DFT results

Formula	Symmetry	System	Theory	Remark	Surface formation energy [J/m2]
VRh3	Pm-3m	(221) surface	r²SCAN	-	2.70
Ir2Pt3P10	Pc, no. 7	(100) surface	r²SCAN	may be polar	1.46